First-principles data

We ran rev-vdW-DF2 on the band of the O-H stretch of hydrogen-bonded OH bonded to two Hf (one mode per cell) at the reacting site before the step O-H* + O-HfCl3* → (O)2HfCl2* + HCl (earlier: HfCl4 binds at O-H and loses Cl as HCl) on hydroxyl-terminated monoclinic HfO2(-111) with 2.3 terminal and 2.3 bridged OH per nm² (simulation cell of 1.3 nm²) (remark: such values missed their lab check in r2SCAN+rVV10) and found that its harmonic frequency is 2891 cm⁻¹. We ran r²SCAN+rVV10 on tetragonal (P42/nmc) HfO2:Sc with Sc at a cation-site fraction of 12.5% and compensating V_O at an O-site fraction of 3.12% (lattice-matched to the polar phase's (111) plane under -2% biaxial strain, own minimum-energy orientation, cation disorder from a single Hf28Sc4O62 SQS) (remark: the tetragonal cell is distorted, and is tetragonal only on average) and found that its theoretical density is 9.827 g/cm³ and its effective frequency of the polar lattice vibrations is 255 cm⁻¹. When an isolated Ru adatom at the A step of stepped Ru(0001), the step having a square microfacet and Zn in every third edge site is calculated with transition-state theory on r²SCAN+rVV10 with PBEsol's prefactor (remark: this method missed its lab check on barriers; the adatom is metastable, as it's lower once it enters or rearranges the surface; the slab's magnetism may be an artefact; the added element's arrangement is assumed), the terrace diffusion hop rate per path at 25 °C is 100 s⁻¹, the terrace diffusion hop rate per path at 100 °C is 13000 s⁻¹, the terrace diffusion hop rate per path at 250 °C is 3.3e+06 s⁻¹ and the terrace diffusion hop rate per path at 400 °C is 7.2e+07 s⁻¹. We ran LAK on r²SCAN geometries on a Ga atom (bonded to 4 O at 1.79 to 1.88 Å) in amorphous mixed oxide of indium, gallium and zinc in the atomic proportions 2:1:1 (defect-free, melt-quenched sample 7) (remark: such values missed their lab check; a learned potential made the glass) and found that its C_Q (e²qQ/h) of ⁷¹Ga is -13.2 MHz. When an O atom (bonded to 1 Ga and 3 Zn; 2.98 Å from the defect) at interstitial H (charge -1; as H on metal; nearest metals Ga at 1.6 Å, In at 2.2 Å, Zn at 2.5 Å, In at 3.4 Å and Ga at 3.5 Å) in amorphous mixed oxide of indium, gallium and zinc in the atomic proportions 1:1:4 is calculated with DFT (r2SCAN) (remark: such values missed their lab check; a learned potential made the glass; usually not the lowest form at this charge; includes a lasting rearrangement of the glass), the ¹⁷O quadrupolar coupling constant C_Q is 2.42 MHz and the quadrupolar asymmetry parameter ηQ is 0.82. We ran RPBE//r²SCAN+rVV10 on the etch step (*Si)GeBr3 + H(g) → *Si• + GeHBr3(g) (H• breaking the last Ge-Si back bond, from the Ge side) on Si(111) covered by 1 ML H (one per top Si atom) (cell area 1.15 nm²) (remark: not checked against measurements; its electronic state is in doubt) and found that its energy change from the separated reactants to the products as adsorbed, desorption not included is -1.04 eV and its ΔE_des of the gaseous product is -0.26 eV. We ran r²SCAN-D4/SMD//B3LYP-D4 on the reaction HF + Si(OH)(SiH3)3 → SiF(SiH3)3 + H2O in aqueous solution (solutes in molecular (undissociated) form, 1 M in pure water, implicit solvation only) (remark: checked against only a few measurements; the continuum hydrates HF too weakly) and found that its ΔG at 25 °C is -32.1 kJ/mol. We ran DFT (r2SCAN) on a peroxide O-O dimer (self-trapped holes, defect charge +2) in amorphous In-Zn-O (1:2 In:Zn) (on atoms within a few Å of an O site at the top of the valence band, originally bonded to Zn at 1.93 Å, Zn at 1.97 Å, Zn at 2.00 Å, Zn at 2.03 Å, Fermi level at the conduction band minimum, against the perfect film) (remark: a learned potential made the glass; not checked against measurements, and a related check on crystals missed; one site in one model; the holes would rather be in the valence band) and found that its defect formation energy E^f[X^q] for q = +2 is 2.83 eV. We ran PBEsol + defect scattering theory on a Ca self-interstitial (Ca_i) in CaSi (space group Cmcm) (remark: not checked against measurements) and found that its Δρ0,avg/c in the dilute limit is 32.4 μΩ cm per at.%. When oxygen-deficient, lanthanum-doped HfO2 in the polar Pca21 structure (compensating vacancies on 1.56% of O sites, dopants on 6.25% of cation sites and filling adjacent cation layers one by one along the c axis) (crossing pathway (O through the cation planes, via Pbcm), uniform ferroelectric switching in a Hf30La2O63 supercell at zero stress) is calculated with DFT (PBEsol) (remark: the same calculation in r2SCAN+rVV10 missed its lab check; real films switch at far lower fields), the intrinsic coercive field from the maximum slope of the switching path, forward is 16.6 MV/cm and the Ec (intrinsic, max. path slope, backward) is 16.6 MV/cm. We ran r²SCAN + spin-orbit coupling + Boltzmann transport with a constant mean free path on Pd5Pb3 (space group C2/c) (crystal structure from r²SCAN, lattice constants ordered c < b < a) (remark: the same calculation in r2SCAN missed its lab check) and found that its nH(295 K) from the magnitude of the mean Hall coefficient is 3.42 ×10²² cm⁻³ and its μH(295 K) per nm of mean free path is 0.870 cm2/V·s. When the gas-phase reaction Hf(CH3O)3Cp + cyclo[NHSiH2NHSiH2] → Hf(cyclo[NSiH2NHSiH2])(CH3O)2Cp + CH3OH (second reactant: a molecular model of a silazane ring of two Si; surface modeled: silicon nitride) is calculated with transition-state theory with Eckart tunneling on ωB97M-V//ωB97X-D3(BJ) (remark: not checked against measurements; a structure keeps a stray imaginary mode), the log₁₀[k∞(100 °C)/(cm³ molec⁻¹ s⁻¹)] is -21.9, the log₁₀[k∞(200 °C)/(cm³ molec⁻¹ s⁻¹)] is -20.7, the log₁₀[k∞(300 °C)/(cm³ molec⁻¹ s⁻¹)] is -19.9 and the log₁₀[k∞(400 °C)/(cm³ molec⁻¹ s⁻¹)] is -19.3. We ran harmonic transition-state theory on RPBE//rev-vdW-DF2 on the reaction Ta((CH3)3CNH)N* → Ta((CH3)3CN)N* + H* on N-terminated ε-TaN(10-11) (remark: the barrier may be too low, as DFT didn't follow the whole path) and found that its decadic logarithm of the forward rate coefficient in s⁻¹ at 200 °C is 10.4, its decadic logarithm of the forward rate coefficient in s⁻¹ at 300 °C is 11.0, its decadic logarithm of the forward rate coefficient in s⁻¹ at 400 °C is 11.5 and its log10 of the backward rate constant in site⁻¹ s⁻¹ at 300 °C and unit coverages is 3.5. We ran r²SCAN+rVV10 on one P atom on free-standing pristine monolayer h-BN (where it lands) and found that its distance to the membrane center plane is 3.37 Å, its QTAIM charge of P is 0.01 e, its magnetic moment in the PAW sphere of P is 1.22 μB, its distance from the guest P to the nearest N atom in the sheet is 3.39 Å, its distance from the guest P to the nearest B atom in the sheet is 3.61 Å and its maximum displacement magnitude u_max among sheet atoms is 0.06 Å. When a surface Rh atom (bonded to 9 Rh, and to Cl and Si of the adsorbate; 0.1 Å above the adsorbate-free surface's top heavy atom; one of 2 alike) beside reacted Si2Cl6 (split into 2 × Cl2Si (on Rh) and 2 × Cl (on Rh)) on pristine rhodium (111) substrate (adsorbed at an areal density of 1.01/nm²) is calculated with PBEsol ΔSCF on r²SCAN+rVV10 geometries (remark: its lab check passed, but had no case like this; other products may be lower), the binding energy Eb of the rhodium 3d5/2 level with respect to the Fermi energy after calibration to one experimental line is 306.89 eV and the Rh 3d5/2 CLS relative to the substrate component is -0.33 eV. We ran transition-state theory with Eckart tunneling on PBE0-D3(BJ)//ωB97X-D3(BJ) on the gas-phase reaction C6H5NH2 + Si(OH)(OSiH3)3 → H2O + Si(OSiH3)3(NHC6H5) (second reactant: a molecular model of a lone silanol; surface modeled: silica) (remark: not checked against measurements) and found that its log₁₀[k∞(100 °C)/(cm³ molec⁻¹ s⁻¹)] is -32.6, its log₁₀[k∞(200 °C)/(cm³ molec⁻¹ s⁻¹)] is -29.6, its log₁₀[k∞(300 °C)/(cm³ molec⁻¹ s⁻¹)] is -27.5 and its log₁₀[k∞(400 °C)/(cm³ molec⁻¹ s⁻¹)] is -26.0. We ran r²SCAN+rVV10 on rescaled rev-vdW-DF2 geometries on a single S_Si defect 4.2 Å beneath the Si-terminated TaSi2(10-12) surface (remark: the same calculation in rev-vdW-DF2 missed its lab check on pure metals) and found that its energy to replace one silicon atom with sulfur, using gaseous H2S minus H2 as the source and solid silicon as the sink is 0.77 eV. When V_O near the a-HfO2/a-In2O3 interface (d = 6.5 Å from interface 1 into a-In2O3, local coordination 4 × In) is calculated with DFT (r2SCAN) (remark: one site in one model; one charge is only metastable; the glass itself may hold the carrier; a charge may be bound only by the small cell; the same calculation in HSE06 missed its lab check), the (+1/0) charge transition level above the VBM of amorphous In2O3 is 1.66 eV. We ran transition-state theory on r²SCAN+rVV10 on the reaction [CH3O3S]* + Ru(EtCp)2 → EtCp* + [CH3O3S]Ru(EtCp) (Ru(EtCp)2 = bis(ethylcyclopentadienyl)ruthenium) at a full inhibitor layer of methanesulfonic acid (bound by MeSO3H + OH* → CH3SO3* + H2O; 3.4 per nm²) on a-SiO2 (4.1 OH/nm²) (1.45 nm² surface unit cell, gas-phase pressure of 10 Pa) (remark: not checked against measurements; from a constrained structure, not a true saddle; one patch of a glass that a learned potential made; the constraint may raise the top; the slab has a lower form; with estimated vibrations) and found that its log₁₀ of the Arrhenius prefactor for the surface reaction starting from the adsorbed state, in s⁻¹, at 250 °C is 11.1 and its decadic logarithm of the rate coefficient in s⁻¹ for reaction out of the adsorbed state at 250 °C is -25.0. We ran HSE06 + Boltzmann transport with a constant relaxation time on IrIn3 (space group Pnma) (geometry optimized at the r²SCAN level, axis convention c < a < b) (remark: the same calculation in r2SCAN missed its lab check on Hall coefficients for a constant mean free path) and found that its ordinary RH (B ∥ a, B → 0, 295 K) is 2.69 ×10⁻¹⁰ m³/C, its normal Hall coefficient at 295 K (low field along b, negative for n-type conduction) is 3.39 ×10⁻¹⁰ m³/C, its low-field ordinary RH (295 K, H ∥ c) is 5.40 ×10⁻¹⁰ m³/C and its direction-averaged initial slope dρ_H/dB of the ordinary Hall resistivity at 295 K (negative if electron-like) is 3.83 ×10⁻¹⁰ m³/C. When a C atom (bonded to 3 H and Si; one of 3 alike) of intact adsorbed SiMe3Cl on clean NiSi(010) (Pnma setting, b the shortest axis) (adsorbed at an areal density of 0.89/nm²) is calculated with r²SCAN+rVV10 (remark: the thin slab distorts; the surface is metastable, as it has a lower form; at best metastable, as a reacted form is lower), the C-H bond distance is 1.09 Å, the C-Si bond distance is 1.86 Å and the vertical distance above the highest heavy atom of the adsorbate-free surface is 3.2 Å. We ran DFT (PBEsol) on vacancy-assisted diffusion of substitutional Pt on Co sites in CaF2-type CoSi2 (path: the lowest for long-range travel) (remark: a rival form or path lies close; not checked against measurements) and found that its migration energy Em at ΔV/V0 = -1.5% (hydrostatic) is 2.952 eV, its migration energy Em at ΔV/V0 = +1.5% (hydrostatic) is 2.727 eV, its migration energy at -2% biaxial strain in the (001) plane for the most favorable orientation is 2.872 eV, its migration energy at +2% biaxial strain in the (001) plane for the most favorable orientation is 2.728 eV, its migration energy at -1% strain under uniaxial stress along [100], most favorable orientation is 2.843 eV and its migration energy at +1% strain under uniaxial stress along [100], most favorable orientation is 2.787 eV. We ran DLPNO-CCSD(T)/CBS//B3LYP-D4 plus ωB97M-V/SMD solvation on the aqueous cleavage of the Si-Si bond of SiF3-SiH3 (a cluster model of silicon) by OH⁻ (3 further explicit waters, etchant at 1 mol/L, associative path) (remark: this method missed its lab check) and found that its G(reactant complex) − G(separated reactants) at 25 °C is 44.5 kJ/mol, its G(first intermediate, adduct) − G(separated reactants) at 25 °C is 26.8 kJ/mol, its G(INT2, adduct) − G(separated reactants) at 25 °C is -65.8 kJ/mol, its Gibbs energy of the third transition state relative to the separated reactants (Si-Si breaks, 25 °C) is 10.2 kJ/mol, its relative free energy ΔG of the bond-cleaved intermediate Int3 bearing a new group on the centre at 25 °C (separated reactants taken as zero) is -11.6 kJ/mol and its G(TS4) − G(separated reactants) at 25 °C (TS4 involving 2 H transfers) is -7.0 kJ/mol. When a vacant O site near the interface of the HfO2/SiO2 stack on the (001) face of Si (0.4 Å into the amorphous SiO2 from interface 3, the second interface of SiO2 with HfO2, total charge +1, reaction: H in the O vacancy → the vacancy + H on a nearby anion) is calculated with r²SCAN + transition-state theory with a kT/h prefactor (remark: one path at one site in one model; not checked against measurements), the log10 kf (kf in s⁻¹, ZPE-corrected) at 125 °C is -11.7, the log10 kf (kf in s⁻¹, ZPE-corrected) at 400 °C is -1.4, the log10 of the ZPE-corrected reverse rate constant in s⁻¹ at 125 °C is 3.8 and the log10 of the ZPE-corrected reverse rate constant in s⁻¹ at 400 °C is 7.8. When an α-In2Se3-type monolayer of Ga2S3 (at +2% biaxial strain, in a form with sixfold metals and the middle anion centred (AbCaB), on the polar form's lattice) is calculated with DFT-LDA (remark: not checked against measurements), the energy difference ΔE with respect to the polar phase is 413.52 meV per 5-atom cell. When the reaction Ru(dmbd)(CO)3 → RuC9H10O3(NH2)* (in which the surface's Si-N bond parts, with what it took from the surface in brackets; Ru(dmbd)(CO)3 = tricarbonyl(2,3-dimethylbutadiene)ruthenium) at a full inhibitor layer of acetylacetone (enol) (bound by Hacac + NH2* → C5H7O2* + NH3; 3.4 per nm²), less one molecule per cell, on a-Si3N4 with 4.3 NH2/nm² and 4.3 NH/nm² (supercell area of 1.16 nm²) is calculated with r²SCAN+rVV10 (remark: one patch of a glass that a learned potential made; the slab has a lower form), the Bader atomic charge of the Si atom taking part in the reaction, at the transition state is 3.07 e, the Bader atomic charge of the N atom taking part in the reaction, at the transition state is -1.37 e, the Bader atomic charge of the C atom taking part in the reaction, at the transition state is 1.04 e and the Bader atomic charge of the O atom taking part in the reaction, at the transition state is -1.41 e. When bulk t-BaTiO3 (P4mm) (at -1% biaxial strain in its (001) plane) is calculated with HSE06 on r²SCAN+rVV10 geometries (remark: not checked against measurements), the theoretical bandgap is 3.37 eV. When the gas-phase reaction Al(CH3)2Cp → Al(cyclo[CCHCHCHCH])(CH3) + CH4 is calculated with ωB97M-V//PBE0-D3(BJ) (remark: this method missed its lab check on main-group barriers), the activation enthalpy at 298 K (one step) is 279.5 kJ/mol. When perovskite-type SrTiO3 in which hafnium replaces 1 of the titanium atoms in 4 formula units (epitaxial (110) film, 0% misfit strain, single-domain P1 phase, pseudocubic frame with a ≤ b, at 0 K and constant strain) is calculated with r²SCAN+rVV10 with PBEsol's Born charges and ε∞ (remark: this method missed its lab check; for one orientation of the dopants; the cell is polar, so this may be a frozen ferroelectric's response; omits the quantum motion that keeps real SrTiO3 non-polar), the minimum eigenvalue of the total (electronic + ionic) dielectric tensor is 58.2, the middle eigenvalue of the static dielectric tensor is 92.6 and the largest eigenvalue of the static dielectric tensor is 123. When an O atom (bonded to 1 In, 2 Ga and 1 Zn; 3.07 Å from the defect) at an O vacancy holding one H (charge +1; as H on metal; the missing O was bonded to 1 In, 1 Ga and 1 Zn; nearest metals Ga at 2.0 Å, In at 2.1 Å, Zn at 2.7 Å, In at 3.1 Å and Ga at 3.4 Å) in melt-quenched amorphous InGaZnO4 (quench rate 270 K/ps) is calculated with HSE06 on r²SCAN geometries (remark: such values missed their lab check; a learned potential made the glass), the ¹⁷O quadrupolar coupling constant C_Q is -2.30 MHz. When the etch step Br2(g) → Br (on 1 O and 2 Sr) + Br (on 2 Sr) (Br2 breaking its Br-Br bond) on SrO termination of the clean tetragonal SrTiO3(001) surface (cell area 1.21 nm²) is calculated with r²SCAN+rVV10, the Br···Br separation in the transition state, a bond that is broken is 3.01 Å and the lower bound on the imaginary-mode wavenumber of the transition state is 17 cm⁻¹. When Si–O bond scission in aqueous SiF3-OSi(OH)3, a molecular model of SiO2, by H2O with the aid of NH3 (1 M etchant, 3 more waters treated explicitly, associative channel) is calculated with PBE0-D3(BJ)/SMD//B3LYP-D4 (remark: this method missed its lab check), the maximum Gibbs energy rise from the reactants or any minimum to a later transition state at 25 °C is 63.1 kJ/mol and the common logarithm of the transition-state theory (TST) rate per bond per second in 1 molar etchant at 25 °C is 1.7.